Simulation summary

According to PET-OMAD-S (machine-learned potential), β-trigermanium tetranitride (initial symmetry P63/m) has a relative total energy (I-43d phase taken as zero) of -46.83 meV/atom.